First-principles data

amorphous InGaZnO4 of low density (5.24 g/cm³), In atom (neighbours O at 2.01, 2.05 and 2.08 Å; nearest metal In at 3.11 Å; 1.6 Å from the defect) at an O vacancy (charge +1; the missing O was bonded to 3 In and 1 Zn; nearest metals In at 1.6 Å, In at 2.0 Å, In at 2.8 Å, Zn at 2.8 Å and Zn at 3.3 Å) | HSE06 on r2SCAN geometries (remark: a learned potential made the glass; this form is never the stable one in HSE06) | l = 0 component of the spin population in the atom's PAW augmentation sphere: 0.053 electrons | p-electron spin moment of the atom within its PAW sphere: 0.067 electrons | n_d↑ − n_d↓ in the atom's PAW sphere: 0.016 electrons